Calculated properties

HLE17 gives hexagonal SnSe₂ (tin diselenide) (P6₃/mmc, No. 194) (remark: doubtful) an extinction coefficient κ (λ = 589 nm) of 1.362.

r²SCAN+rVV10 gives SnHgSe2 (Pmmn) (remark: doubtful) an extinction coefficient κ (λ = 589 nm) of 1.704.